{"compound": "gaseous TaF5(NH3)", "system": "name: amminepentafluorotantalum", "method": "ωB97X-D3(BJ)", "center-to-ligand d_min(Ta–F) [Å]": 1.859, "longest centre–ligand distance r_max(Ta–F) [Å]": 1.890, "d(Ta–N) [Å]": 2.312, "smallest F–Ta–F bond angle [deg]": 89, "maximum F–Ta–F valence angle [deg]": 162, "smallest F–Ta–N bond angle [deg]": 81}
{"compound": "gaseous TaF5(CO)⁻", "system": "doublet, anion of: carbonylpentafluorotantalum", "method": "ωB97X-D3(BJ)", "center-to-ligand d_min(Ta–F) [Å]": 1.915, "longest centre–ligand distance r_max(Ta–F) [Å]": 1.947, "d(Ta–C) [Å]": 2.188, "smallest C–Ta–F bond angle [deg]": 81, "widest angle at tantalum between Ta–C and Ta–F bonds [deg]": 180, "smallest F–Ta–F bond angle [deg]": 85}